Calculated properties

We ran r2SCAN, for the best-conducting or the mean polarisation on MnMoZr (Imma) (remark: above a zero of ε1 at 0.74 eV that is too damped to count) and found that its first plasmon energy Ep (best-conducting or mean polarisation) is 10.19 eV.
We ran r2SCAN, for the best-conducting or the mean polarisation on Ti2Cr3Si (P63/mmc) (remark: above a zero of ε1 at 0.78 eV that is too damped to count) and found that its first plasmon energy Ep (best-conducting or mean polarisation) is 20.17 eV.
We ran r2SCAN, for the best-conducting or the mean polarisation on GaHfScGe3 (Amm2) (remark: above a zero of ε1 at 2.09 eV that is too damped to count) and found that its first plasmon energy Ep (best-conducting or mean polarisation) is 17.15 eV.
When Hf2GeAs3 (P-4m2) (wavelength: 633, thickness: 10) is calculated with r2SCAN, for the best-conducting or the mean polarisation (remark: above a zero of ε1 at 1.65 eV that is too damped to count), the first plasmon energy Ep (best-conducting or mean polarisation) is 19.36 eV.
We ran r2SCAN, for the best-conducting or the mean polarisation on GaNb3C2 (P6_3/mmc) (remark: above a zero of ε1 at 0.40 eV that is too damped to count) and found that its first plasmon energy Ep (best-conducting or mean polarisation) is 18.50 eV.
When HfSeI (P4_2/mmc) is calculated with r2SCAN, for the best-conducting or the mean polarisation (remark: above a zero of ε1 at 1.61 eV that is too damped to count), the first plasmon energy Ep (best-conducting or mean polarisation) is 7.27 eV.
When MoWNb (Fmm2) is calculated with r2SCAN, for the best-conducting or the mean polarisation (remark: above a zero of ε1 at 2.30 eV that is too damped to count), the first plasmon energy Ep (best-conducting or mean polarisation) is 10.88 eV.
We ran r2SCAN, for the best-conducting or the mean polarisation on Ta4CN3 (Pm-3m) (remark: above a zero of ε1 at 4.06 eV that is too damped to count) and found that its first plasmon energy Ep (best-conducting or mean polarisation) is 20.17 eV.